Computed values

Crystal  Space group  System  experimental value  Method  Remark  Energy of formation [eV per atom]
Cs$_{3}$PBr$_{6}$  Fm-3m, No. 225  -  -  SevenNet-0 (machine-learned potential)  -  -1.25
PbTi$_{2}$SiO$_{6}$  P4/mmm, No. 123  -  -  MACE-MPA-0 (machine-learned potential)  -  -2.13
2H-VSe$_{2}$  P6$_{3}$/mmc, No. 194  -  -  TPSS  doubtful: it includes the strain energy of another functional's geometry  -0.72
BaAlGaO$_{3}$H$_{2}$  P-62c, No. 190  -  -  SevenNet-0 (machine-learned potential)  -  -1.70
ruthenium nickel silicide RuNi$_{2}$Si$_{6}$  P-3m1, No. 164  -  -  PBEsol  -  -0.44
lithium gallium oxide LiGaO$_{2}$  Pna2$_{1}$, No. 33  -  -  LDA  doubtful: it includes the strain energy of another functional's geometry  -2.22
Co$_{3}$PdGeSi$_{3}$  Pm, No. 6  -  -  MACE-MPA-0 (machine-learned potential)  -  -0.46
tungsten zirconium silicide W$_{3}$ZrSi$_{5}$  Cm, No. 8  -  -  TPSS  doubtful: it includes the strain energy of another functional's geometry  -0.27
Sn$_{2}$Si$_{5}$Ge$_{7}$  Imm2, No. 44  Imm2 order with 43% unlike pairs  -  r2SCAN  -  0.05
calcium manganese oxide Ca$_{3}$MnO$_{4}$  Pm-3m, No. 221  -  -  PBEsol  -  -2.59
HfVN$_{2}$F$_{2}$  Pm, No. 6  -  -  PW91  doubtful: it includes the strain energy of another functional's geometry  -2.05
telluronevskite (Bi$_{3}$TeSe$_{2}$)  -  -  -  r2SCAN+D3(BJ)  doubtful: it includes the strain energy of another functional's geometry  -0.29
PtSeTe  P-3m1, No. 164  P-3m1 order with 25% unlike pairs  -  PBE+D3(BJ)  -  -0.36
LiNbO3-type NiTiO$_{3}$  -  -  NiTiO3 (trigonal): formation enthalpy = -1202.1 kJ/mol (298 K)  r2SCAN  -  -2.51
AuPd3In4  P3m1  -  -  PBEsol  -  -0.18
SnSiGe2  P3m1  -  -  r2SCAN+rVV10  doubtful: it includes the strain energy of another functional's geometry  0.09
Ta$_{2}$SbVO$_{10}$  Pm, No. 6  -  -  PBE  doubtful: it includes the strain energy of another functional's geometry  -2.19
Cu7Ga  P2/m  -  -  PBE  -  -0.02
MgZnGeSiO$_{6}$  R3, No. 146  -  -  MACE-MPA-0 (machine-learned potential)  -  -2.28
W6AlSiC4  P-6m2  -  -  PET-MAD-S 1.6 (machine-learned potential)  -  0.10
K2NiF4-type K$_{2}$MnF$_{4}$  -  -  -  LDA  -  -2.80
sodium mercury phosphide Na$_{4}$HgP$_{2}$  R-3m, No. 166  -  -  PBEsol  -  -0.34
NaYGe$_{2}$O$_{6}$  P4/mmm, No. 123  -  -  SevenNet-l3i5 (machine-learned potential)  -  -2.07
K2SnBrClI4  I4mm  -  -  r2SCAN+D3(BJ)  -  -1.36
Pb$_{8}$S$_{3}$Se$_{5}$  C2/m, No. 12  -  -  PET-MAD-S 1.6 (machine-learned potential)  -  -0.69
yttrium silver oxide Y$_{2}$AgO$_{4}$  I4/mmm, No. 139  -  -  r2SCAN  doubtful: it includes the strain energy of another functional's geometry  -2.71
potassium silver selenide K$_{5}$AgSe$_{3}$  P-62m, No. 189  -  -  LDA  doubtful: it includes the strain energy of another functional's geometry  -0.84
HfSi3N4  P4/mmm  -  -  SevenNet-l3i5 (machine-learned potential)  doubtful: it relaxed to a cell whose proportions differ from the given one's by over 8%  -0.25
MgCuOS  Pmmm, No. 47  -  -  MACE-MPA-0 (machine-learned potential)  -  -0.81
HfGeSi$_{4}$N$_{8}$  F-43m, No. 216  -  -  revPBE  doubtful: it includes the strain energy of another functional's geometry  -0.76
Sb$_{2}$BiClI$_{2}$  Pmc2$_{1}$, No. 26  -  -  LDA  -  -0.42
TaSi$_{4}$CGe$_{4}$  Imm2, No. 44  -  -  r2SCAN+rVV10  doubtful: it includes the strain energy of another functional's geometry  0.24